Formula & System & Method & NQCC of ¹¹⁵In [MHz] & Local spin population from Voronoi analysis [electrons] \\
\hline
bixbyite indium oxide & C–Sn complex (C_O–Sn_In), charge 0, spin 1/2, on the In site with 6 O at a mean 2.18 Å, about C1 symmetry, nucleus: In with 1 C at 2.15 Å and 5 O at 2.19 to 2.29 Å, 2.15 Å from the atom with the most spin & r2SCAN on HSE06 geometries & -319 & 0.001 \\